| crystal | space group | system | method | result |
|---|---|---|---|---|
| In0.1875Al0.8125As0.375Sb0.625/GaSb on GaSb(001) | - | - | HSE06 + SOC | electron barrier from the first layer into the second -0.369 eV |
| Ba$_2$Zn$_3$Ga$_4$Sn | #115 | - | DFT-r2SCAN | universal anisotropy index 0.10 |
| CaMgAu | P4/nmm | - | DFT-r2SCAN | field gradient's asymmetry (Au) 0.00; quadrupole coupling size (Au) 62.8 MHz; highest NQR line (Au) 31.4 MHz |
| Cu$_2$AuAsSe$_4$ | #121 | - | DFT-r2SCAN | quadrupole coupling size (Au) 107 MHz; highest NQR line (Au) 53.7 MHz |
| PbI2 on In2Se3-down | - | - | r2SCAN+rVV10 with HSE06 band edges | electron barrier from the lower sheet into the upper -0.341 eV |
| Ti3IrS8 | R-3m | 193Ir Mössbauer spectrum | r2SCAN+rVV10 | quadrupole splitting (Ir) -3.03 mm/s; field gradient Vzz (Ir) -19.6 ×10²¹ V/m²; field gradient's asymmetry (Ir) 0.01 |
| Ag$_9$Au$_4$Zn$_{11}$ | #65 | - | DFT-r2SCAN | field gradient Vzz (Au) 5.15 ×10²¹ V/m²; field gradient's asymmetry (Au) 0.48; quadrupole coupling size (Au) 68.2 MHz; highest NQR line (Au) 35.4 MHz |
| ordered In$_{0.875}$Al$_{0.125}$As | #216 | V$_{\mathrm{In}}$ defect, 4a position with (x, y, z) = (0, 0, 0) | DFT-HSE06 | transition level above valence band (+3/+1) 0.30 eV; transition level below conduction band (+3/+1) 0.40 eV |